Relaxed structures from a DFT study of the reaction O-H* + O-B(OiPr)2* → (O)2B(OiPr)* + iPrOH (later ligand exchange; following O-H* + B(OiPr)3 → O-B(OiPr)2* + iPrOH; the grafted B is bonded to one O of the surface) on amorphous SiO2 with 4.1 OH per nm²

They can include metastable forms, forms that only their symmetry keeps from distorting, and reference structures, such as a clean host or a free molecule. Many lattices were held, and may come from another functional. Learned potentials proposed many of the starting structures, and made any amorphous part.

A slab (1 B, 3 C, 17 H, 61 O and 29 Si atoms), relaxed in r2SCAN+rVV10 with the first 34 atoms held:
111
Lattice="12.0481 0 0 -0.1842 12.0409 0 0 0 27.5" pbc="T T F"
H 6.495 8.504 6
H 1.397 2.37 6.221
H 5.891 4.253 6.189
H 11.44 11.547 6.236
O 0.269 11.59 6.618
O 0.771 2.226 6.933
O 8.161 3.645 7.092
H 10.634 4.226 7.212
Si 6.606 3.958 7.436
Si 6.571 8.685 7.449
Si 0.771 0.764 7.654
O 7.192 10.182 7.744
H 2.94 4.14 7.884
Si 9.444 3.98 8.027
O 5.941 2.668 8.148
O 7.549 7.546 8.092
O 5.076 8.57 8.086
O 2.237 0.405 8.21
O 6.488 5.182 8.481
O 9.145 0.083 8.704
O 11.695 0.874 8.784
O 9.067 5.368 8.81
O 3.884 10.753 8.875
O 9.703 2.679 8.951
Si 7.654 6.183 8.968
Si 7.948 10.878 9
Si 3.326 0.06 9.346
Si 10.2 1.178 9.301
Si 4.285 9.267 9.312
O 8.806 9.659 9.647
O 2.968 8.441 9.835
O 6.863 11.426 10.101
O 5.329 9.28 10.562
O 2.308 11.819 10.685
Si 3.012 4.302 9.331
O 3.028 5.899 9.459
O 4.473 1.162 9.658
Si 5.362 2.516 9.666
O 4.375 3.743 9.991
O 1.795 3.631 10.168
O 7.304 6.455 10.516
Si 2.861 7.023 10.575
O 6.532 2.632 10.792
O 10.337 1.089 10.903
Si 9.183 9.479 11.219
O 1.416 6.802 11.277
O 10.668 10.014 11.475
O 11.719 3.271 11.553
O 4.136 7.035 11.59
Si 1.284 3.33 11.68
O 9 7.964 11.742
Si 7.092 11.503 11.707
O 9.043 3.184 11.761
Si 10.444 2.354 11.922
Si 4.978 8.4 11.924
Si 7.604 2.454 11.999
Si 7.671 7.059 11.958
Si 2 0.305 12.131
O 7.944 0.877 12.054
O 8.153 10.358 12.105
O 1.965 1.942 12.214
O 0.304 11.851 12.336
O 6.408 7.926 12.535
O 1.639 4.598 12.67
Si 1.146 6.156 12.742
O 5.841 11.339 12.716
Si 11.412 10.628 12.771
O 3.999 9.259 12.877
O 7.993 5.873 13.009
O 11.659 6.242 13.287
O 0.275 9.393 13.287
O 2.74 11.625 13.254
O 10.71 1.822 13.412
O 7.106 2.843 13.491
O 1.915 7.196 13.744
O 10.324 11.232 13.831
Si 3.376 10.302 13.958
Si 1.148 8.524 14.338
H 7.96 10.354 14.4
Si 5.943 11.343 14.376
Si 10.248 0.684 14.474
Si 8.553 5.773 14.52
O 9.593 7.019 14.745
O 8.708 1.041 14.81
Si 11.179 6.686 14.798
O 6.18 0.82 14.896
Si 7.346 1.938 14.853
O 9.394 4.415 14.88
O 2.286 9.519 14.883
O 7.13 10.375 14.888
O 4.557 10.747 14.943
O 0.038 7.907 15.363
H 6.586 6.347 15.469
O 7.332 5.754 15.591
O 11.141 0.726 15.813
B 10.466 4.371 15.763
O 11.362 5.411 15.796
H 7.221 3.816 16.071
O 7.213 2.854 16.162
H 10.963 1.552 16.293
H 1.228 3.771 16.399
O 10.611 3.333 16.622
H 0.989 2.079 16.885
C 0.931 3.117 17.221
C 11.588 3.457 17.715
H 1.648 3.249 18.035
H 11.559 4.498 18.048
H 11.134 1.497 18.506
C 11.105 2.544 18.821
H 10.083 2.792 19.111
H 11.753 2.651 19.693

A slab (1 B, 3 C, 17 H, 61 O and 29 Si atoms), relaxed in r2SCAN+rVV10 with the first 34 atoms held:
111
Lattice="12.0481 0 0 -0.1842 12.0409 0 0 0 27.5" pbc="T T F"
H 6.495 8.504 6
H 1.397 2.37 6.221
H 5.891 4.253 6.189
H 11.44 11.547 6.236
O 0.269 11.59 6.618
O 0.771 2.226 6.933
O 8.161 3.645 7.092
H 10.634 4.226 7.212
Si 6.606 3.958 7.436
Si 6.571 8.685 7.449
Si 0.771 0.764 7.654
O 7.192 10.182 7.744
H 2.94 4.14 7.884
Si 9.444 3.98 8.027
O 5.941 2.668 8.148
O 7.549 7.546 8.092
O 5.076 8.57 8.086
O 2.237 0.405 8.21
O 6.488 5.182 8.481
O 9.145 0.083 8.704
O 11.695 0.874 8.784
O 9.067 5.368 8.81
O 3.884 10.753 8.875
O 9.703 2.679 8.951
Si 7.654 6.183 8.968
Si 7.948 10.878 9
Si 3.326 0.06 9.346
Si 10.2 1.178 9.301
Si 4.285 9.267 9.312
O 8.806 9.659 9.647
O 2.968 8.441 9.835
O 6.863 11.426 10.101
O 5.329 9.28 10.562
O 2.308 11.819 10.685
Si 3.018 4.298 9.33
O 3.018 5.895 9.458
O 4.472 1.163 9.66
Si 5.366 2.514 9.669
O 4.386 3.748 9.991
O 1.81 3.603 10.159
O 7.31 6.415 10.534
Si 2.854 7.02 10.573
O 6.532 2.615 10.806
O 10.347 1.091 10.903
Si 9.198 9.472 11.214
O 1.41 6.789 11.279
O 11.728 3.28 11.541
O 10.683 9.996 11.503
O 4.136 7.029 11.581
Si 1.296 3.318 11.673
O 8.998 7.954 11.7
Si 7.108 11.489 11.706
O 9.042 3.182 11.76
Si 10.451 2.366 11.909
Si 4.962 8.403 11.914
Si 7.611 2.437 12.007
Si 7.653 7.08 11.957
Si 2.01 0.288 12.141
O 7.961 0.86 12.057
O 8.178 10.356 12.104
O 1.952 1.923 12.218
O 0.33 11.799 12.373
O 6.408 7.99 12.499
O 1.677 4.58 12.655
Si 1.175 6.132 12.749
O 5.863 11.311 12.721
Si 11.419 10.592 12.814
O 3.97 9.259 12.853
O 7.948 6.031 13.152
O 11.702 6.172 13.335
O 2.768 11.629 13.265
O 10.717 1.845 13.405
O 0.229 9.339 13.37
O 7.135 2.79 13.513
O 1.959 7.188 13.719
O 10.346 11.245 13.866
Si 3.378 10.287 13.958
Si 1.177 8.476 14.37
Si 5.965 11.276 14.374
Si 10.302 0.712 14.482
H 8.018 10.371 14.482
O 9.687 7.337 14.631
Si 8.306 6.46 14.684
Si 11.159 6.693 14.792
O 6.244 0.735 14.924
O 8.769 1.041 14.867
Si 7.367 1.891 14.874
O 2.293 9.51 14.889
O 7.138 10.257 14.864
O 4.581 10.687 14.939
H 6.998 8.204 15.232
O 7.138 7.265 15.43
O 0.144 7.783 15.423
O 8.654 5.118 15.556
O 11.271 0.768 15.775
O 11.027 5.426 15.807
O 7.169 2.798 16.174
H 7.577 3.675 16.178
B 9.855 4.819 16.182
H 11.158 1.505 16.382
O 9.805 3.895 17.16
H 11.806 3.392 17.348
C 10.945 3.598 18.001
H 10.242 1.545 18.176
H 11.549 5.659 18.301
C 10.572 2.373 18.81
C 11.265 4.785 18.888
H 11.425 2.037 19.403
H 9.746 2.611 19.485
H 10.395 5.033 19.503
H 0.049 4.539 19.553

A slab (1 B, 3 C, 17 H, 61 O and 29 Si atoms), relaxed in r2SCAN+rVV10 with the first 34 atoms held:
111
Lattice="12.0481 0 0 -0.1842 12.0409 0 0 0 27.5" pbc="T T F"
H 6.495 8.504 6
H 1.397 2.37 6.221
H 5.891 4.253 6.189
H 11.44 11.547 6.236
O 0.269 11.59 6.618
O 0.771 2.226 6.933
O 8.161 3.645 7.092
H 10.634 4.226 7.212
Si 6.606 3.958 7.436
Si 6.571 8.685 7.449
Si 0.771 0.764 7.654
O 7.192 10.182 7.744
H 2.94 4.14 7.884
Si 9.444 3.98 8.027
O 5.941 2.668 8.148
O 7.549 7.546 8.092
O 5.076 8.57 8.086
O 2.237 0.405 8.21
O 6.488 5.182 8.481
O 9.145 0.083 8.704
O 11.695 0.874 8.784
O 9.067 5.368 8.81
O 3.884 10.753 8.875
O 9.703 2.679 8.951
Si 7.654 6.183 8.968
Si 7.948 10.878 9
Si 3.326 0.06 9.346
Si 10.2 1.178 9.301
Si 4.285 9.267 9.312
O 8.806 9.659 9.647
O 2.968 8.441 9.835
O 6.863 11.426 10.101
O 5.329 9.28 10.562
O 2.308 11.819 10.685
Si 3.015 4.299 9.331
O 3.006 5.895 9.468
O 4.471 1.165 9.66
Si 5.366 2.517 9.67
O 4.386 3.751 9.989
O 1.808 3.602 10.161
O 7.309 6.414 10.532
Si 2.847 7.024 10.582
O 6.533 2.62 10.807
O 10.354 1.094 10.903
Si 9.202 9.47 11.211
O 1.408 6.794 11.3
O 10.691 9.99 11.482
O 11.731 3.284 11.554
O 4.133 7.034 11.586
Si 1.3 3.322 11.677
O 9.002 7.952 11.696
Si 7.115 11.491 11.705
O 9.048 3.183 11.766
Si 10.457 2.364 11.915
Si 4.964 8.405 11.915
O 7.972 0.862 12.044
Si 7.616 2.437 12.005
Si 7.655 7.08 11.954
Si 2.015 0.293 12.14
O 8.184 10.356 12.102
O 1.956 1.926 12.219
O 0.335 11.801 12.37
O 6.411 7.991 12.495
O 1.689 4.581 12.66
O 5.875 11.322 12.729
Si 1.182 6.131 12.772
Si 11.431 10.583 12.792
O 3.978 9.268 12.854
O 7.952 6.031 13.148
O 0.253 9.331 13.334
O 2.779 11.642 13.263
O 10.726 1.832 13.408
O 11.719 6.153 13.387
O 7.143 2.78 13.514
O 1.97 7.19 13.736
O 10.346 11.219 13.839
Si 3.387 10.3 13.956
Si 1.188 8.49 14.364
Si 5.974 11.284 14.382
Si 10.312 0.681 14.468
H 8.023 10.37 14.483
O 9.689 7.356 14.617
Si 8.31 6.474 14.676
O 8.777 1.006 14.847
Si 11.161 6.723 14.821
O 6.255 0.739 14.945
Si 7.391 1.882 14.873
O 2.295 9.531 14.884
O 7.144 10.258 14.866
O 4.587 10.697 14.941
H 7.011 8.229 15.22
O 7.137 7.285 15.408
O 0.144 7.831 15.423
O 8.663 5.142 15.564
O 11.28 0.7 15.759
O 11.013 5.514 15.903
H 7.609 3.694 16.146
O 7.25 2.796 16.176
B 9.825 4.949 16.3
H 11.229 1.446 16.363
H 0.099 3.037 17.14
O 9.73 4.191 17.408
C 11.685 2.962 18.129
H 11.104 2.037 18.219
H 11.378 5.076 18.297
C 10.792 4.155 18.393
H 0.445 2.915 18.863
H 9.515 3.195 19.833
C 10.127 4.096 19.751
H 9.483 4.964 19.904
H 10.882 4.079 20.54
